| Crystal | Symmetry | Case | Functional | Remark | Result |
|---|---|---|---|---|---|
| monoclinic HfO2 | P21/c | C on O's site next to W on Hf's site, charge +1, spin 1/2, on the O site with 4 Hf at a mean 2.20 Å, about C1 symmetry, nucleus: O with 3 Hf at 2.15 to 2.29 Å and 1 W at 2.25 Å, 2.56 Å from the atom with the most spin | DD-PBE0 on HSE06 geometries | this charge is never the stable one | isotropic hyperfine interaction with the oxygen-17 nucleus -17.4 MHz; anisotropic ¹⁷O hyperfine coupling constant b (A∥ = a + 2b) -5.44 MHz; ¹⁷O quadrupolar coupling constant CQ -2.55 MHz; local spin population from Voronoi analysis 0.033 electrons |
| alpha-aluminium oxide | R-3c | Pd_Al center, charge 0, spin 1/2, about C1 symmetry, nucleus: O with 3 Al at 1.80 to 1.92 Å and 1 Pd at 2.10 Å, 2.1 Å from the atom with the most spin | r²SCAN on HSE06 geometries | in a test radical the isotropic part was over 25% off the all-electron value | isotropic hyperfine interaction with the oxygen-17 nucleus -85.4 MHz; anisotropic ¹⁷O hyperfine coupling constant b (A∥ = a + 2b) -24.7 MHz |
| ordered Hf0.5Zr0.5O2 | Pc | Si_Hf–W_Hf center, polar orthorhombic phase, Hf and Zr in alternate (001) planes, charge 0, spin 1, about C1 symmetry, nucleus: O with 1 W at 2.06 Å, 1 Hf at 2.10 Å and 1 Zr at 2.14 Å, 2.06 Å from the atom with the most spin | r²SCAN on HSE06 geometries | in a test radical the isotropic part was over 25% off the all-electron value | isotropic hyperfine interaction with the oxygen-17 nucleus -1.80 MHz; anisotropic ¹⁷O hyperfine coupling constant b (A∥ = a + 2b) 1.84 MHz |
| alpha-quartz silicon dioxide | P3_221 | Ga_Si–S_O center, charge 0, spin 1/2, about C1 symmetry, nucleus: O with 1 Si at 1.59 Å and 1 Ga at 1.79 Å, 2.89 Å from the atom with the most spin | HSE06 | - | isotropic hyperfine interaction with the oxygen-17 nucleus -14.3 MHz; anisotropic ¹⁷O hyperfine coupling constant b (A∥ = a + 2b) -7.98 MHz; ¹⁷O quadrupolar coupling constant CQ -4.63 MHz; ηQ 0.32; local spin population from Voronoi analysis 0.046 electrons; atomic s spin population ρs (PAW sphere) 0.002 electrons |
| monoclinic zirconium oxide | - | Tc_Zr center, charge +1, spin 1, about C1 symmetry, nucleus: O with 1 Tc at 1.97 Å and 2 Zr at 2.13 to 2.17 Å, 1.97 Å from the atom with the most spin | DD-PBE0 on HSE06 geometries | - | isotropic hyperfine interaction with the oxygen-17 nucleus -1.81 MHz; anisotropic ¹⁷O hyperfine coupling constant b (A∥ = a + 2b) -6.38 MHz; ¹⁷O quadrupolar coupling constant CQ -4.97 MHz; local spin population from Voronoi analysis 0.113 electrons |